First-principles data

[HSE06 hybrid DFT] ErPaN2Se [I4mm] (remark: 4f levels left out): computed minimum direct energy gap = 2.67 eV, computed band gap including spin-orbit coupling = 2.30 eV, computed direct band gap with SOC = 2.38 eV
[r2SCAN+rVV10] Rb3CsBr4 [Pm-3m]: computed minimum direct energy gap = 4.71 eV